First-principles data

According to a collision-limit estimate on ωB97M-V//PBE0-D3(BJ), the gas-phase reaction ZnH(iBu) → ZnH + iBu (remark: not checked against measurements) has a log10 of an upper bound on the high-pressure rate constant in s⁻¹ (200 °C) of -13.6, a log10 of an upper bound on the high-pressure rate constant in s⁻¹ (300 °C) of -8.0 and a log10 of an upper bound on the high-pressure rate constant in s⁻¹ (400 °C) of -4.0. At the HSE06+rVV10 on r2SCAN+rVV10 geometries level, free-standing monolayer 1H-MoS2 with one S vacancy in the upper face, at 4% biaxial tension (simulation cell: periodic layer of 80 atoms) shows a highest filled level relative to the vacuum (upper face) of -6.14 eV and a lowest empty level relative to the vacuum (upper face) of -5.01 eV. According to r2SCAN+rVV10, the reaction MoF6 → MoF5* + F* at a full inhibitor layer of 3-hexyne (bound by hexyne → C6H9* + ½ H2; 3.4 per nm²) on clean W(110) (1.48 nm² periodic slab model) (remark: not checked against measurements; from a constrained structure, not a true saddle; its electronic state is in doubt; the adsorbed precursor is ionized, so this holds only at about one per cell) has an activation barrier (from the adsorbed state) of 0.34 eV. At the harmonic transition-state theory on RPBE//rev-vdW-DF2 level, the reaction SiF3N(CH3)2* → N(CH3)2* + SiF3* on Si-terminated IrSi(011) (axes b < a < c) shows a log10 of the backward rate constant in s⁻¹ (300 °C, per site at unit coverages) of -1.1 and a log10 of the reaction probability per collision from the gas (300 °C) of -11.5.